First-principles data

1. NaLiV2S4 (No. 164): RPA@r²SCAN formation enthalpy -1.35 eV/atom
2. LuTaO4 (lutetium orthotantalate) (No. 36): SevenNet-l3i5 (machine-learned potential) formation enthalpy -3.20 eV/atom
3. La3CaAu (No. 221): HSE06 (remark: doubtful: it includes the strain energy of another functional's geometry) formation enthalpy -0.11 eV/atom
4. Sc2GaAl2N5 (No. 160): r²SCAN formation enthalpy -1.41 eV/atom
5. ZrTiSe4Br4 (No. 5): r²SCAN+D3(BJ) formation enthalpy -1.27 eV/atom
6. Mo4AlSiN2 (No. 187): r²SCAN formation enthalpy -0.20 eV/atom
7. Rb4ZnP2 (No. 166): HSE06 formation enthalpy -0.40 eV/atom
8. CuSn2Sb (R-3m): PBEsol formation enthalpy 0.08 eV/atom
9. NbCd2 (No. 191): MACE-MPA-0 (machine-learned potential) formation enthalpy 0.28 eV/atom
10. NbVMo4 (No. 65): HSE06 formation enthalpy -0.11 eV/atom
11. CaPbSSe (No. 160): HSE06 formation enthalpy -1.39 eV/atom
12. MgHfF6 (No. 148): LDA (remark: doubtful: it includes the strain energy of another functional's geometry) formation enthalpy -3.97 eV/atom
13. LiCu2BiS4 (No. 121): HSE06 formation enthalpy -0.43 eV/atom
14. In3B2As5 (Imm2): r²SCAN formation enthalpy -0.05 eV/atom
15. Ca4Au4As3P (No. 42): HSE06 formation enthalpy -0.90 eV/atom
16. La2PdZn (No. 38): PET-OMAD-S (machine-learned potential) (remark: doubtful: it relaxed to a cell whose proportions differ from the given one's by over 8%) formation enthalpy -0.57 eV/atom